Calculated properties

r2SCAN ΔSCF on r2SCAN+rVV10 geometries run on 0.25 ML O(hcp)/Ru(0001)-(2×2), surface Ru atom (bonded to H, O and 9 Ru; 1.1 Å below the adsorbate-free surface's top heavy atom; one of 4 alike) beside the adsorbed product of the step H2 → H* + H* (H2 dissociates at a bond to H), coverage 0.99 per nm² (remark: the product may have lower forms) finished: core-level Ru 3d5/2 binding energy (from the Fermi level, calibrated to one measured line) = 280.09 eV, core-level Ru 3d5/2 binding-energy shift (relative to the substrate's own line) = 0.10 eV, initial-state part of the Ru 3d5/2 shift (relative to the substrate's own line) = 0.16 eV, final-state (screening) part of the Ru 3d5/2 shift (relative to the substrate's own line) = -0.06 eV
DD-PBE0 on HSE06 geometries run on corundum (Al2O3), C-for-Al substitution, charge +2, spin 1/2, about C1 symmetry, nucleus: Al with 6 O at 1.86 to 2.02 Å, 2.02 Å from the atom with the most spin (remark: the isotropic part lacks core polarization) finished: isotropic ²⁷Al hyperfine coupling a = -10.7 MHz, axial ²⁷Al hyperfine coupling b (A∥ = a + 2b) = 1.00 MHz